Computed values

compound & system & method & mean Bader net atomic charge on titanium [e] & mean Bader net atomic charge on zirconium [e] & mean Bader net atomic charge on oxygen [e] \\
\hline
Ti-doped monoclinic ZrO2 (P21/c) with 3.12% of cation sites substituted & cell and ions relaxed to zero stress, single Zr31TiO64 SQS cell & r2SCAN+rVV10 & 2.35 & 2.68 & -1.34 \\